{"formula": "hexagonal ordered Sr0.5Ca0.5Mg2", "sg": "P63mc", "xc": "PET-MAD-S 1.6 (machine-learned potential)", "Hill shear modulus [GPa]": 17.77, "isotropic Young's modulus in the Voigt–Reuss–Hill (VRH) scheme [GPa]": 43.36, "highest Gamma-point phonon wavenumber of the calculated cell [cm⁻¹]": 250.3, "ΔE_mix vs. P63/mmc SrMg2 and P63/mmc CaMg2 [meV/atom]": 1.830, "Poisson's ratio (Voigt–Reuss–Hill average)": 0.220, "polycrystalline longitudinal elastic wave velocity v_l [km/s]": 4.913}
{"formula": "monoclinic NiAgAl2 intermetallic", "sg": "C2/m", "xc": "vdW-DF", "remark": "doubtful: it includes the strain energy of another functional's geometry", "ΔH_f [eV/atom]": -0.16}
{"formula": "rhombohedral gallium aluminum oxide GaAlO3", "sg": "R3c", "xc": "PBEsol", "lattice parameter along the a axis [Å]": 4.883, "lattice parameter c [Å]": 13.18, "calculated density [g/cm³]": 5.297, "mean NN distance [Å]": 1.883, "average distance d_avg from Ga to the 6 nearest atoms [Å]": 2.002}
{"formula": "Ga2Ge2O7", "sg": "C2/c", "case": "(001) surface, 13.9 Å film", "xc": "LDA", "ionization energy [eV]": 7.58}